First-principles data

r2SCAN meta-GGA predicts that hexagonal Sc3IrAl3Si2 (space group P-62m) has a colour CIELAB (L*) of 76, a colour CIELAB (a*) of 3, a colour CIELAB (b*) of 0.00 and a colour CIELAB (C*) of 3.
r²SCAN+rVV10 gives orthorhombic BeZrTe (space group Cmmm) a colour CIELAB (L*) of 67, a colour CIELAB (a*) of 0.00, a colour CIELAB (b*) of 2 and a colour CIELAB (C*) of 2.
r²SCAN+rVV10 gives BiAs3 (space group Pmm2) a colour CIELAB (L*) of 84, a colour CIELAB (a*) of 0.00, a colour CIELAB (b*) of -3 and a colour CIELAB (C*) of 3.
r2SCAN meta-GGA predicts that Cu3AgZn2 (space group C2/m) has a colour CIELAB (L*) of 90, a colour CIELAB (a*) of 7, a colour CIELAB (b*) of 24 and a colour CIELAB (C*) of 25.
r2SCAN meta-GGA predicts that tetragonal Ba2MgZn4Si3 (space group P-4m2) has a colour CIELAB (L*) of 77, a colour CIELAB (a*) of -1, a colour CIELAB (b*) of -1 and a colour CIELAB (C*) of 1.
r2SCAN meta-GGA gives cubic Dy3Se4 (space group I-43d) a colour CIELAB (L*) of 52, a colour CIELAB (a*) of 6, a colour CIELAB (b*) of -10 and a colour CIELAB (C*) of 12.
r2SCAN meta-GGA gives tetragonal YMnCoP2 (space group I-4m2) a colour CIELAB (L*) of 73, a colour CIELAB (a*) of 1, a colour CIELAB (b*) of 7 and a colour CIELAB (C*) of 7.
r2SCAN meta-GGA gives orthorhombic Sr2SnSi (space group Amm2) a colour CIELAB (L*) of 72, a colour CIELAB (a*) of -3, a colour CIELAB (b*) of 2 and a colour CIELAB (C*) of 3.
r2SCAN meta-GGA predicts that B20 PdGa has a colour CIELAB (L*) of 82, a colour CIELAB (a*) of -6, a colour CIELAB (b*) of 7 and a colour CIELAB (C*) of 9.
r2SCAN meta-GGA predicts that cubic Au4Si (space group Im-3m) has a colour CIELAB (L*) of 85, a colour CIELAB (a*) of 0.00, a colour CIELAB (b*) of -3 and a colour CIELAB (C*) of 3.
r2SCAN meta-GGA predicts that rhombohedral BaPdGaSn (space group R3m) has a colour CIELAB (L*) of 72, a colour CIELAB (a*) of 10, a colour CIELAB (b*) of 9 and a colour CIELAB (C*) of 13.
r2SCAN meta-GGA gives BaAuIn2 (space group Cmcm) a colour CIELAB (L*) of 79, a colour CIELAB (a*) of -2, a colour CIELAB (b*) of 2 and a colour CIELAB (C*) of 2.
r2SCAN meta-GGA predicts that tetragonal HfPd12Al3 (space group P4/mmm) has a colour CIELAB (L*) of 83, a colour CIELAB (a*) of -3, a colour CIELAB (b*) of 1 and a colour CIELAB (C*) of 3.
r2SCAN meta-GGA predicts that tetragonal Mg3Pd12Au (space group P4/mmm) has a colour CIELAB (L*) of 82, a colour CIELAB (a*) of 3, a colour CIELAB (b*) of 0.00 and a colour CIELAB (C*) of 3.
r2SCAN meta-GGA gives Sc2Mg2Fe (space group I4/mmm) a colour CIELAB (L*) of 82, a colour CIELAB (a*) of 1, a colour CIELAB (b*) of 3 and a colour CIELAB (C*) of 3.
r2SCAN meta-GGA gives FeCo2Pt (space group I-4m2) a colour CIELAB (L*) of 82, a colour CIELAB (a*) of 1, a colour CIELAB (b*) of 1 and a colour CIELAB (C*) of 1.
r2SCAN meta-GGA gives AgZnSb (space group C2/m) a colour CIELAB (L*) of 76, a colour CIELAB (a*) of 2, a colour CIELAB (b*) of -5 and a colour CIELAB (C*) of 5.
r2SCAN meta-GGA predicts that tetragonal La2Pd4GeAs3 (space group P-4m2) has a colour CIELAB (L*) of 74, a colour CIELAB (a*) of -2, a colour CIELAB (b*) of 3 and a colour CIELAB (C*) of 4.
r2SCAN meta-GGA predicts that tetragonal Ca2RhPd (space group P4/mmm) has a colour CIELAB (L*) of 83, a colour CIELAB (a*) of 1, a colour CIELAB (b*) of 11 and a colour CIELAB (C*) of 11.
r2SCAN meta-GGA predicts that rhombohedral Sc2Fe3Co (space group R-3m) has a colour CIELAB (L*) of 80, a colour CIELAB (a*) of 2, a colour CIELAB (b*) of 6 and a colour CIELAB (C*) of 6.
r2SCAN meta-GGA gives orthorhombic LaPt2In5 (space group Immm) a colour CIELAB (L*) of 82, a colour CIELAB (a*) of 1, a colour CIELAB (b*) of 1 and a colour CIELAB (C*) of 1.
r2SCAN meta-GGA gives monoclinic Ti5NbN6 (space group C2/m) a colour CIELAB (L*) of 91, a colour CIELAB (a*) of -4, a colour CIELAB (b*) of 30 and a colour CIELAB (C*) of 30.
r2SCAN meta-GGA gives Ca2NiZn3Ge4 (space group P-4m2) a colour CIELAB (L*) of 75, a colour CIELAB (a*) of 3, a colour CIELAB (b*) of -4 and a colour CIELAB (C*) of 5.
r2SCAN meta-GGA gives tetragonal Hf4Pd15Au (space group P4/mmm) a colour CIELAB (L*) of 82, a colour CIELAB (a*) of -4, a colour CIELAB (b*) of -2 and a colour CIELAB (C*) of 4.
r2SCAN meta-GGA predicts that tetragonal URu2Si2 (space group I4/mmm) has a colour CIELAB (L*) of 77, a colour CIELAB (a*) of -3, a colour CIELAB (b*) of 4 and a colour CIELAB (C*) of 4.
r2SCAN meta-GGA gives Y2MgAl2 (space group P4/mbm) a colour CIELAB (L*) of 77, a colour CIELAB (a*) of 0.00, a colour CIELAB (b*) of -1 and a colour CIELAB (C*) of 1.
r2SCAN meta-GGA predicts that orthorhombic CaZn2AlSi (space group Imm2) has a colour CIELAB (L*) of 76, a colour CIELAB (a*) of 1, a colour CIELAB (b*) of -10 and a colour CIELAB (C*) of 10.
r2SCAN meta-GGA predicts that hexagonal YCo3ZnB (space group P6/mmm) has a colour CIELAB (L*) of 78, a colour CIELAB (a*) of 1, a colour CIELAB (b*) of 7 and a colour CIELAB (C*) of 7.
r2SCAN meta-GGA gives monoclinic MgPd3Al9 (space group C2/m) a colour CIELAB (L*) of 86, a colour CIELAB (a*) of 0.00, a colour CIELAB (b*) of -1 and a colour CIELAB (C*) of 1.
r2SCAN meta-GGA gives rhombohedral BaRhZn2 (space group R3m) a colour CIELAB (L*) of 81, a colour CIELAB (a*) of -1, a colour CIELAB (b*) of 1 and a colour CIELAB (C*) of 2.
r2SCAN meta-GGA predicts that MoFeB2 (space group Amm2) has a colour CIELAB (L*) of 78, a colour CIELAB (a*) of -1, a colour CIELAB (b*) of 6 and a colour CIELAB (C*) of 6.
r2SCAN meta-GGA gives tetragonal CuGa5 (space group I4/mcm) a colour CIELAB (L*) of 93, a colour CIELAB (a*) of 0.00, a colour CIELAB (b*) of 0.00 and a colour CIELAB (C*) of 1.